Calculated properties

| compound | case | theory | remark | CBM weight on layer 2 from the bottom [%] | CBM weight on layer 3 from the bottom [%] |
|---|---|---|---|---|---|
| 3-layer stack of MoSi2N4 in AbBcBbA BaAcAaB AbBcBbA stacking | sites lettered from the bottom, anions in capitals | r2SCAN+rVV10 | not checked against measurements | 33 | 33 |
| monolayer MoSe2 sandwiched between two WSe2 monolayers in the AbA BaB AbA configuration | sites lettered from the bottom, anions in capitals, strained to a common lattice | r2SCAN+rVV10 | not checked against measurements | 100 | 0.00 |
| 3-layer stack of WSi2N4 in AbBcBbA BcCaCcB AbBcBbA stacking | sites lettered from the bottom, anions in capitals | r2SCAN+rVV10 | not checked against measurements | 100 | 0.00 |
| 3-layer-thick MoS2 nanosheet in AbA/BcB/CaC registry | sites lettered from the bottom, anions in capitals | rev-vdW-DF2 with spin-orbit coupling | not checked against measurements | 44 | 14 |